| compound | symmetry | system | functional | result | experiment |
|---|---|---|---|---|---|
| VMn | #221 | Mo-on-Mn substitution, doped with 25% molybdenum | PBE | unit-cell edge length a 2.934 Å; ⟨dNN⟩ (dopant site, 8-fold coordination) 2.541 Å | - |
| Ta2Nb4C3 | #164 | Mn-on-Ta substitution, doped with 12.5% manganese | PBE | unit-cell edge length a 3.121 Å; unit-cell parameter c 14.88 Å; ⟨dNN⟩ (dopant site, 3-fold coordination) 2.089 Å; per-atom volume change ΔV/V0 -1.038 % | - |
| Zr3Cd | #221 | - | PBEsol | unit-cell edge length a 4.384 Å; density ρ 7.608 g/cm^3; average nearest-neighbour interatomic distance 3.100 Å; min. internuclear distance 3.100 Å | - |
| schiavinatoite (BNbO4) | - | - | LDA | unit-cell edge length a 6.178 Å; unit-cell parameter c 5.444 Å | a = 6.214, c = 5.476 Å (zircon type) |
| TiSi | #65 | - | PBEsol | unit-cell edge length a 3.616 Å; b lattice parameter 4.127 Å; unit-cell parameter c 3.786 Å | - |
| TaW6Mo | #10 | - | PBEsol | unit-cell edge length a 2.739 Å; b lattice parameter 4.472 Å; unit-cell parameter c 10.37 Å | - |
| Ti2CN | #25 | - | r2SCAN | unit-cell edge length a 2.681 Å; b lattice parameter 2.974 Å; unit-cell parameter c 5.146 Å | - |
| SiGe | #166 | Al-on-Si substitution, -1% (0001) biaxial strain ({111} of the parent cubic lattice), 7.14% Al-doped | PBEsol | unit-cell edge length a 3.893 Å; unit-cell parameter c 19.39 Å; ⟨dNN⟩ (dopant site, 4-fold coordination) 2.435 Å; per-atom volume change ΔV/V0 0.829 % | - |
| 3R-MoTe2 | R3m | - | rev-vdW-DF2 | unit-cell edge length a 3.540 Å; unit-cell parameter c 21.13 Å | - |
| TiCuAl4 | I4/mmm | - | PBEsol | unit-cell edge length a 6.325 Å; unit-cell parameter c 5.481 Å | - |
| Te | P3121 | - | r2SCAN | unit-cell edge length a 4.577 Å; unit-cell parameter c 5.902 Å; density ρ 5.936 g/cm^3; average nearest-neighbour interatomic distance 2.826 Å; min. internuclear distance 2.826 Å | a = 4.457, c = 5.927 Å (A8, hexagonal, 298 K), density 6.24 g/cm³ (hexagonal-rhombohedral, 293 K) |
| ZrTaC2 | #123 | - | PBE | unit-cell edge length a 3.246 Å; unit-cell parameter c 4.563 Å | - |
| Sn2GeSi | #156 | Al-on-Ge substitution (site 2 of 2), substitution level 1/8 | PBEsol | unit-cell edge length a 4.254 Å; unit-cell parameter c 14.11 Å; ⟨dNN⟩ (dopant site, 4-fold coordination) 2.585 Å; per-atom volume change ΔV/V0 -0.024 % | - |
| ScAl5N6 | #146 | Zn-on-Sc substitution, substitution level 1/4 | LDA | unit-cell edge length a 5.485 Å; unit-cell parameter c 14.79 Å; ⟨dNN⟩ (dopant site, 4-fold coordination) 2.005 Å; per-atom volume change ΔV/V0 -0.609 % | - |
| anti-Th3P4-type La4Bi3 | - | Mg-on-Bi substitution, doped with 8.33% magnesium | PBE | unit-cell edge length a 9.891 Å; ⟨dNN⟩ (dopant site, 8-fold coordination) 3.481 Å; per-atom volume change ΔV/V0 0.131 % | - |
| PbSe | #139 | at a (001) biaxial strain of +1% | PBEsol | unit-cell edge length a 4.407 Å; unit-cell parameter c 6.075 Å | - |
| nitratine (NaNO3) | - | Mg-on-Na substitution, substitution level 1/8 | PBEsol | unit-cell edge length a 5.021 Å; unit-cell parameter c 16.44 Å; ⟨dNN⟩ (dopant site, 6-fold coordination) 2.112 Å; per-atom volume change ΔV/V0 -3.582 % | - |
| WP | #187 | B-on-P substitution, substitution level 1/18 | PBEsol | unit-cell edge length a 3.195 Å; unit-cell parameter c 3.184 Å; ⟨dNN⟩ (dopant site, 6-fold coordination) 2.366 Å; per-atom volume change ΔV/V0 -1.242 % | - |
| ZrTiMoSi6 | #3 | Hf-on-Zr substitution, substitution level 1/4 | PBEsol | unit-cell edge length a 4.751 Å; b lattice parameter 6.567 Å; unit-cell parameter c 4.756 Å; ⟨dNN⟩ (dopant site, 10-fold coordination) 2.705 Å; per-atom volume change ΔV/V0 -0.260 % | - |
| H2CdO2 | - | 2D sheet | r2SCAN | unit-cell edge length a 3.520 Å; thickness d from the bottommost to the topmost atom 4.139 Å | - |
| SnGeSi | #8 | - | PBE | unit-cell edge length a 13.89 Å; b lattice parameter 4.206 Å; unit-cell parameter c 5.970 Å; density ρ 4.616 g/cm^3; average nearest-neighbour interatomic distance 2.499 Å; ∠(a, c) of the conventional cell 115.1 degrees | - |
| Pb6S3Se2Te | #12 | - | PBEsol | unit-cell edge length a 14.16 Å; b lattice parameter 4.274 Å; unit-cell parameter c 12.14 Å; density ρ 8.120 g/cm^3; average nearest-neighbour interatomic distance 2.976 Å; ∠(a, c) of the conventional cell 115.2 degrees | - |
| InS | #187 | - | PBE+D3(BJ) | unit-cell edge length a 3.870 Å; unit-cell parameter c 16.00 Å; density ρ 4.699 g/cm^3; average nearest-neighbour interatomic distance 2.528 Å; average interlayer distance d 8.002 Å | InS (orthorhombic, Pnnm): density 5.2 g/cm³ (298 K) |
| MoNi3 | #59 | - | LDA | unit-cell edge length a 4.141 Å; b lattice parameter 4.918 Å; unit-cell parameter c 4.364 Å; density ρ 10.16 g/cm^3; average nearest-neighbour interatomic distance 2.452 Å; min. internuclear distance 2.444 Å | a = 5.06 Å (oP8, on the paper's own axes) |
| MgZn2HgSe4 | #25 | Cl-on-Se substitution (next to 2 Hg and 2 Zn), substitution level 1/16 | PBE | unit-cell edge length a 4.182 Å; b lattice parameter 8.347 Å; unit-cell parameter c 6.061 Å; ⟨dNN⟩ (dopant site, 4-fold coordination) 2.822 Å; per-atom volume change ΔV/V0 1.633 % | - |
| CdZnTe2 | #156 | Al-on-Cd substitution, substitution level 1/9 | PBEsol | unit-cell edge length a 4.438 Å; unit-cell parameter c 7.265 Å; ⟨dNN⟩ (dopant site, 4-fold coordination) 2.645 Å; per-atom volume change ΔV/V0 -0.089 % | - |
| ZnSnO3 | #155 | Cl-on-O substitution (site 2 of 2), substitution level 1/24 | PBE | unit-cell edge length a 5.391 Å; unit-cell parameter c 14.77 Å; ⟨dNN⟩ (dopant site, 4-fold coordination) 2.529 Å; per-atom volume change ΔV/V0 4.780 % | - |
| CdGeAs2 | #38 | In-on-Ge substitution (site 2 of 2), substitution level 1/8 | PBE | unit-cell edge length a 8.505 Å; b lattice parameter 8.414 Å; unit-cell parameter c 12.12 Å; ⟨dNN⟩ (dopant site, 4-fold coordination) 2.672 Å; per-atom volume change ΔV/V0 0.895 % | - |
| InAlSb2 | #160 | Pb-on-Al substitution, substitution level 1/7 | LDA | unit-cell edge length a 4.494 Å; unit-cell parameter c 21.89 Å; ⟨dNN⟩ (dopant site, 4-fold coordination) 2.950 Å; per-atom volume change ΔV/V0 2.478 % | - |
| Ge5Si3 | #8 | P-on-Ge substitution (site 3 of 5), substitution level 1/20 | PBE | unit-cell edge length a 14.79 Å; b lattice parameter 3.970 Å; unit-cell parameter c 6.919 Å; ⟨dNN⟩ (dopant site, 4-fold coordination) 2.419 Å; per-atom volume change ΔV/V0 -0.353 % | - |
| Si6C5Ge | #25 | In-on-Si substitution (site 3 of 4), substitution level 1/24 | PBEsol | unit-cell edge length a 3.141 Å; b lattice parameter 9.829 Å; unit-cell parameter c 4.600 Å; ⟨dNN⟩ (dopant site, 4-fold coordination) 2.164 Å; per-atom volume change ΔV/V0 2.133 % | - |
| TaMo2CuAl7 | #8 | - | PBEsol | unit-cell edge length a 9.317 Å; b lattice parameter 3.696 Å; unit-cell parameter c 9.711 Å | - |